DFT (r2SCAN) predicts that La₂In₂Ge₂O (I4/mmm, no. 139) (on the lattice of La2Y2Ge2O) has a D(E) averaged from about 0.2 eV below to about 0.2 eV above E_F of 0.466 states/eV per atom, a Hill-averaged shear modulus G_H of 32.22 GPa, an aggregate Young's modulus Y (VRH) of 80.66 GPa, an elastic constant C11 of 114.2 GPa, an elastic constant C12 of 44.81 GPa and an elastic constant C13 of 20.15 GPa.
DFT (PBEsol) predicts that V₃RhPt₄ (Amm2, no. 38) (at 16 GPa) has a D(E) averaged from about 0.2 eV below to about 0.2 eV above E_F of 0.936 states/eV per atom.
DFT (PBEsol) gives Sr2Ag2PSb (P-6m2) (at 1 GPa) a D(E) averaged from about 0.2 eV below to about 0.2 eV above E_F of 0.067 states/eV per atom.
WC gives Sr2AgSn (P21/m) a D(E) averaged from about 0.2 eV below to about 0.2 eV above E_F of 0.611 states/eV per atom.